DFT results

Compound	Case	Theory	Remark	Result
reaction RuO(cymene)* → RuO* + cymene* on Ru(0001)	cymene: p-cymene	RPBE//rev-vdW-DF2	this method puts whole depositions too far uphill	reaction energy (each species adsorbed separately) 0.37 eV
the reaction MoOCl4* + Si* → MoOCl3* + SiCl* on Mo(321)	-	r2SCAN+rVV10//rev-vdW-DF2	this method puts whole depositions too far uphill	reaction energy (each species adsorbed separately) -0.26 eV
a-WO3 surface (4.1 OH nm⁻²) representing the native oxide of tungsten	reaction O-H* + Hf(MeCp)2Me2 → O-Hf(MeCp)2Me* + CH4 (Hf(MeCp)2Me2 = dimethylbis(methylcyclopentadienyl)hafnium), in-plane cell area 1.46 nm²	r2SCAN+rVV10	not checked against measurements; one patch of a glass that a learned potential made	reaction energy (from the separated reactants to the adsorbed products) -2.94 eV; reaction energy (from the separated reactants to the separated products) -2.75 eV; desorption energy of the gaseous product 0.19 eV
a-SiO2 with a surface OH coverage of 4.1 per nm²	reaction [C2H3O2]* + RuCp2 → C5H5* + [C2H3O2]Ru(C5H5) (RuCp2 = bis(cyclopentadienyl)ruthenium) at a full inhibitor layer of acetic acid (bound by AcOH + OH* → C2H3O2* + H2O; 3.4 per nm²), in-plane cell area 1.45 nm²	ωB97M-V//r2SCAN+rVV10	not checked against measurements; one patch of a glass that a learned potential made; the slab has a lower form	reaction energy (from the separated reactants to the adsorbed products) 1.34 eV
reaction SiH2I2* → SiH2I* + I* on Si-terminated ZrSi2(021) (axes c < a < b)	-	optB88-vdW//rev-vdW-DF2	not checked against measurements	reaction energy (each species adsorbed separately) -1.73 eV
reaction Ti(CH3CH(CH2)CH3)F3* + H* → TiF3* + CH3CH(CH3)CH3* on Al-terminated γ-TiAl(110)	-	rev-vdW-DF2	this method puts whole depositions too far uphill	reaction energy (each species adsorbed separately) 0.42 eV
Si(110) with all other surface sites terminated by H	reaction SiH2CH3* + H* → SiH2* + CH4(g) (elimination from an adsorbed fragment; the group's CH3 leaves with the other site's H) at two bonded surface atoms (Si-SiH2CH3 and Si-H), A_cell = 1.25 nm²	HSE06-D3(BJ)//r2SCAN+rVV10	not checked against measurements	reaction energy (to the separated products, at the best site found) 1.49 eV
amorphous Si3N4 surface with 4.3 NH2 nm⁻² and 4.3 NH nm⁻²	reaction N-H* + SiMe3(OMe) → N-SiMe3* + MeOH (SiMe3(OMe) = methoxytrimethylsilane), in-plane cell area 1.16 nm²	HSE06-D3(BJ)//r2SCAN+rVV10	not checked against measurements; its edge-sharing tetrahedra may be unusually reactive; one patch of a glass that a learned potential made; the slab has a lower form	reaction energy (from the separated reactants to the adsorbed products) -0.41 eV; reaction energy (from the separated reactants to the separated products) -0.02 eV; desorption energy of the gaseous product 0.39 eV